Calculated properties

[r2SCAN] monoclinic zirconia in P2₁/c, Hᵢ, q = -1: Zr Bader charge (mean of 2 atoms, 2.0 Å from defect centre) = 2.58 e, mean net Bader charge of 2 oxygen atoms located 2.2 Å from the center of the defect (algebraically lower of 2 site types there) = -1.34 e, net Bader charge of one oxygen atom located 2.2 Å from the center of the defect, for the higher-valued of 2 kinds of site there = -1.28 e, Bader charge of one O atom 2.3 Å from the defect center = -1.29 e, Bader charge of one Zr atom 2.4 Å from the defect center = 2.65 e, mean net Bader charge of 2 oxygen atoms located 2.6 Å from the center of the defect (algebraically lower of 2 site types there) = -1.36 e
[PBEsol (partly with r2SCAN force constants) + T-matrix and Boltzmann transport] wurtzite beryllium oxide, P(O), defect conc. 1E20/cm³, zero charge, 1 unpaired e⁻, directional avg. (remark: the same calculation in r2SCAN missed its lab check; leaves out scattering by the defect's spin or reorientation; the change in the bonds probably reaches beyond the atoms calculated; from a small supercell, whose images affect the defect strongly; rough, as an atom is too loosely held to be harmonic): κ_lat at 300 K with the defects modeled as pure mass disorder = 272 W/(m·K), lattice thermal conductivity κL at 300 K including only the force-constant perturbation of the defect = 132 W/(m·K)
[HSE06 on r2SCAN+rVV10 geometries] polar Pca2₁ Hf₀.₅Zr₀.₅O₂ containing Pb on 9.38% of cation sites together with compensating O-site vacancies on 4.69% of O sites, zero stress, single Zr₁₅Hf₁₄Pb₃O₆₁ SQS, homogeneous polarization switching via Pbcm, O ions crossing the cation planes: theoretical bandgap (at the transition state) = 3.9 eV
[PBEsol] hcp ruthenium, diffusion of the Mn(Ru)-V(Ru) complex, path: the lowest for long-range travel (remark: a rival form or path lies close; this method missed its lab check): migration energy Em at ΔV/V0 = -1.5% (hydrostatic) = 2.081 eV, migration energy Em at ΔV/V0 = +1.5% (hydrostatic) = 1.998 eV, diffusion barrier for the most favourable orientation under uniaxial [100] loading, strain -1% = 2.018 eV, diffusion barrier for the most favourable orientation under uniaxial [100] loading, strain +1% = 1.987 eV
[PBEsol on rescaled r2SCAN geometries] Ta (tantalum) in Im3̄m, unsupported Ø 1.33 nm nanowire with [110] axial orientation, made, 36 atoms per period (remark: not checked against measurements): E − E_bulk per atom at 0 K = 0.971 eV/atom, effective surface energy γ_eff at 0 K (excess energy per nominal area) = 2.91 J m⁻²
[RPBE on rescaled r2SCAN geometries] CuAl2 in I4/mcm, free-standing 1.98 nm thick (110) film, 19 atomic layers, both faces Al-terminated and cut 0.77 Å above the next Cu layer, 300 K, current along [1-1-1] (remark: not checked against measurements): Sharvin conductance per unit width with EF shifted by -0.2 eV = 22.9 G₀/nm, Sharvin conductance per unit width with EF shifted by -0.1 eV = 22.7 G₀/nm, Sharvin conductance per unit width with EF shifted by +0.1 eV = 22.9 G₀/nm, Sharvin conductance per unit width with EF shifted by +0.2 eV = 21.9 G₀/nm
[r2SCAN] amorphous In-Ga-Zn-O (In:Ga:Zn = 4:1:1), O atom (bonded to 3 In and 1 Zn at 2.06 to 2.29 Å), quenched structure 2, no defects (remark: such values missed their lab check; a learned potential made the glass): electric quadrupole coupling constant C_Q of the O-17 nucleus = -3.45 MHz, electric-field-gradient (EFG) asymmetry η = 0.31
[CCSD(T)//PBE0-D3(BJ)] gas-phase reaction Si(NiPr2)(OMe)3 → SiH(OMe)3 + iPrN=CMe2 (remark: not checked against measurements): reaction enthalpy at 298 K = 139.1 kJ mol⁻¹
[scalar-relativistic Hartree-Fock] neutral H atom interacting with a neutral Sn atom in vacuum, lowest state found, head-on (180° c.m. scattering), c.m. energies (remark: not checked against measurements): r_min(E = 1000 eV) = 0.2017 Å, r_min(E = 3000 eV) = 0.1079 Å
[harmonic transition-state theory on r2SCAN+rVV10//rev-vdW-DF2] surface reaction SiCl₂I₂(ads) → SiCl₂I(ads) + I(ads) on C49-TiSi₂(021) with Si termination (lattice parameters a < c < b) (remark: the same calculation in rev-vdW-DF2 missed its lab check on barriers): lg(k_fwd/s⁻¹) at 200 °C = 11.8, lg(k_fwd/s⁻¹) at 300 °C = 11.9, lg(k_fwd/s⁻¹) at 400 °C = 12.0, log10 of the probability of reaction per surface impingement from the gas at 300 °C = -1.0
[HSE06 + Boltzmann transport with a constant mean free path] beta-AuCd, r2SCAN lattice parameters and atomic positions (remark: the same calculation in r2SCAN missed its lab check; the lattice has imaginary phonons at 295 K in one or more functionals; the mean Hall coefficient's sign depends on the scattering that is assumed): normal Hall coefficient at 295 K (low field, negative for n-type conduction) = 0.475 ×10⁻¹⁰ m³/C
[DD-r2SCAN] baddeleyite-type hafnium oxide, Oᵢ, total magnetization (μB): 0 for q = +2, 1 for q = +1: ΔQ (+2/+1) = 4.89 amu^½ Å, maximum ionic displacement between the +2 and +1 charge states = 0.51 Å